DFT results

gas-phase dissociative electron attachment e⁻ + MoCl4(PMe3)2 → MoCl3(PMe3)2 + Cl⁻; B2GP-PLYP-D3(BJ)//ωB97X-D3(BJ) (remark: not checked against measurements); 0 K thermochemical threshold energy -0.19 eV
rutile SnO2, substitutional indium on the tin site, minimum-energy configuration at every charge state; hybrid DFT (HSE06) (remark: the supercell may bias an open shell's anisotropy; not checked against measurements); lowest diagonal component of the elastic dipole tensor in its principal axes, for charge state +1 and a Fermi level at the valence band edge (positive if it swells the crystal) -0.3 eV; intermediate principal value of the force dipole tensor (elastic dipole, positive for dilation of the crystal) in the +1 charge state, EF at the valence band top 10.4 eV; highest elastic dipole principal value for the defect with charge +1, Fermi level at the top of the valence band (expansion positive) 17.1 eV